Computed values

Calculations on non-centrosymmetric orthorhombic Pca21 HfO2 with S on 1.56% of the anion positions (at zero stress, Hf32O63S supercell without domain walls, tensor axes: 1 long axis, 3 along P (P = 0 in fluorite)) with r²SCAN+rVV10 (remark: not checked against measurements) yield an e33 of -1.49 C/m2, an e31 of -1.54 C/m2, an e32 of -1.47 C/m2, an e15 of -0.23 C/m2 and an e24 of 0.66 C/m2.
With DFT (r2SCAN), we obtain for Si-doped wurtzite Zn0.67Mg0.33O with Si on 2.08% of cation sites and charge-compensating vacancies on 2.08% of cation sites (fully relaxed, single Zn30Mg16SiO48 SQS, single domain) (remark: not checked against measurements) an e33 of 1.42 C/m2, an e31 of -0.62 C/m2, an e15 of -0.45 C/m2 and a clamped-film piezoelectric coefficient e31,f of -1.37 C/m2.
With r²SCAN+rVV10, we obtain for Pca2₁ HfO2 with 6.25% Ba on cation sites, compensated by vacancies on 3.12% of O sites ((111) film with εxx = εyy = -2% in the film plane, one quasirandom Hf30Ba2O62 supercell, monodomain, index 1 for the long axis, index 3 for the polarization direction relative to fluorite) (remark: not checked against measurements) an e33 of -2.16 C/m2, an e31 of -1.46 C/m2, an e32 of -2.14 C/m2, an e15 of -0.33 C/m2 and an e24 of 0.47 C/m2.